Computed values

With DFT (r2SCAN), we obtain for a random substitutional alloy of MgxCu1−xWO4 (x = 0.375) [P2/c, #13] (remark: The cell didn't keep the structure that is given, since it was strained by 5%, so its values are those of a distorted form) a volume of 11.0 A^3/atom. Calculations on a random alloy of BaMo0.35W0.65O4 [I41/a] with DFT (r2SCAN) yield a volume of 16.8 A^3/atom. With DFT (r2SCAN), we obtain for Cu2InGaS4 [I-4] a volume of 19.9 A^3/atom. With DFT (r2SCAN), we obtain for a random substitutional alloy of FeSi1−xTix (x = 0.767) [Pm-3m, #221] a volume of 12.1 A^3/atom. Calculations on a random substitutional alloy of SnxCa1−xTe (x = 0.489) [Fm-3m, #225] with r2SCAN+rVV10 yield a volume of 32.2 A^3/atom. Calculations on tetragonal TiHfN2 [I4_1/amd, #141] with DFT (r2SCAN) yield a volume of 10.7 A^3/atom. With DFT (r2SCAN), we obtain for hexagonal CuY3GeS7 [P6_3, #173] a volume of 20.5 A^3/atom. Calculations on monoclinic AuCa6N [C2/m, #12] with r2SCAN+rVV10 yield a volume of 30.9 A^3/atom.